DFT results

Task: estimate the GGA-PBEsol result for Ca4Ag3AuP4 [Imm2].
Answer: formation energy from the elements -0.8 eV atom⁻¹

Task: estimate the LAK result for tetragonal W2NbB2 [P4/mbm, no. 127].
Answer: formation energy from the elements -0.3 eV atom⁻¹

Q: What does r²SCAN give for tetragonal MgBi2O6 [P42/mnm, no. 136] ([001] axis strained uniaxially by +1%)?
A: The average lateral strain is -0.348 %.

Task: estimate the HSE06 result for NaIF2 [P63/mmc].
Answer: calculated density 3.651 g/cc, average nearest-neighbor distance ⟨dNN⟩ 2.212 Å, a 4.015 Å and average nearest-neighbor distance at the 6-coordinate Na site 2.503 Å

Task: estimate the vdW-DF-cx result for orthorhombic MgMn2O3 [Immm, no. 71] (remark: not the ground state).
Answer: average DOS within approximately ±0.4 eV of the Fermi level 0.277 states/eV per atom, degree of spin polarisation around EF 23.20 % and largest single-site spin moment (m_max) 4.348 Bohr magnetons

Q: What does HSE06 give for linzhiite (iron disilicide) ([001] axis strained uniaxially by -1%)?
A: The average DOS within approximately ±0.2 eV of the Fermi level is 0.321 states/eV per atom, the avg. Fermi velocity vF is 3.123 10⁵ m/s, the strain energy is 1.927 meV/atom and the axial stress under uniaxial loading (tensile positive) is -4.919 GPa.

Task: estimate the HSE12s result for trigonal SrLaZn2Si2 [P-3m1, no. 164] (remark: doubtful: the average over energy may be far from the value at the Fermi level itself, and can even change the other way).
Answer: average DOS within approximately ±0.2 eV of the Fermi level 0.353 states/eV per atom

Q: What does HSE06 give for rhombohedral barium fluorotitanate (BaTiF6) [R-3m, no. 166]?
A: The calculated VBM–CBM gap is 6.7 eV.